Computed values

When a P substitutional on S in tetragonal Ag2CaGaS4 in I-42m (1 out of 16) is calculated with MACE-MPA-0 (machine-learned potential), the ΔE_sub is 1.60 eV.
We ran MACE-MPA-0 (machine-learned potential) on S substituting for P in In3P2O8 in I-43d (1 in 8) and found that its ΔE_sub is 3.52 eV.
We ran HSE06 on a Eu substitutional on Sr (14-fold site) in hexagonal Bi3Sr5 in P63/mcm (1 out of 20) (remark: doubtful: the cells may be in different spin or electronic states, so their differences needn't come from the stated change) and found that its ΔE_sub is -0.49 eV.
When Ti substituting for Hf in Hf4Mn in I4/m (1 in 20) is calculated with HSE06, the ΔE_sub is 0.07 eV.
We ran r2SCAN on Se substituting for N (site 1 of 7) in ZrTi5NbN7 in Cm (1 in 21) and found that its ΔE_sub is 4.34 eV.
When a Re substitutional on Al in A15 triniobium aluminide (1 out of 8) is calculated with MS1 (remark: doubtful: it includes the strain energy of another functional's geometry), the ΔE_sub is -0.37 eV.
When an Au substitutional on Rh in tetragonal IrPtRh2 in P4/mmm (1 out of 16) is calculated with HSE06 (remark: doubtful: it includes the strain energy of another functional's geometry), the ΔE_sub is 1.04 eV.
We ran HSE06 on a Cd substitutional on In in monoclinic Au2InSb in Pm (1 out of 8) (remark: doubtful: it includes the strain energy of another functional's geometry) and found that its ΔE_sub is 0.16 eV.